Simulation summary

1. K2CdGeS4 (space group I-4, No. 82), at the lattice parameters of K2CdGeSe4: DD-RSH-CAM calculated minimum direct energy gap 3.895 eV
2. Ga2Al2As3Bi (space group R3m, No. 160): PET-OMAD-S (machine-learned potential) volume 25 A^3/atom
3. Sc2BiSb5S12 (space group P1, No. 1): r2SCAN mean interatomic distance between antimony and its 6 nearest neighbouring atoms 2.876 Å
4. Ti4In3 (space group P6/mmm, No. 191): WC mean density of states in a window of roughly ±0.2 eV centred on E_F 0.575 states/eV per atom